With BLYP, we obtain for Zr$_2$SbS (R3m) a density of states within about 0.2 eV of the Fermi energy of 0.593 states/eV per atom and a ⟨v$_F$⟩ of 4.771 10⁵ m/s.